Simulation summary

Within r2SCAN+rVV10, the etch step (*Si)2(*SiH)GeF + HF(g) → (*Si)(*SiH)GeF2 + *SiH (HF breaking the Ge-Si back bond) on Si₀.₅Ge₀.₅(100)-(2×1) with its dimer atoms each bearing one H (initial bond lengths at one Ge site: Ge–F 1.76 Å, Ge–Si 2.40, 2.41, 2.45 Å, cell area 1.22 nm²) (remark: one random arrangement of the alloy) is found to have a Ge-F distance at the transition state (a bond that the reaction forms) of 2.03 Å, a Si-H distance at the transition state (a bond that the reaction forms) of 1.87 Å, a F-H distance at the transition state (a bond that the reaction breaks) of 1.11 Å, a Ge-Si distance at the transition state (a bond that the reaction breaks) of 2.97 Å and a lower bound on the transition state's imaginary frequency of 622 cm-1.
The etch step (*Ge)GeHCl2 + HF(g) → *GeH + GeHCl2F(g) (HF breaking the last Ge-Ge back bond) on Ge(111), with one H on each top Ge atom (1.25 nm² cell) was studied in r2SCAN+rVV10, where its Ge-F distance at the transition state (a bond that the reaction forms) equals 2.00 Å, its Ge-H distance at the transition state (a bond that the reaction forms) equals 1.79 Å, its F-H distance at the transition state (a bond that the reaction breaks) equals 1.26 Å, its Ge-Ge distance at the transition state (a bond that the reaction breaks) equals 2.82 Å and its lower bound on the transition state's imaginary frequency equals 1016 cm-1.